Computed values

crystal  space group  theory  interlayer slip barrier per unit area [meV/Å^2]  interlayer sliding barrier (at the harder gap if there are two) [meV/Å^2]
Nb2SiTe4  P2_1/c, monoclinic  r²SCAN+rVV10  2.10  2.10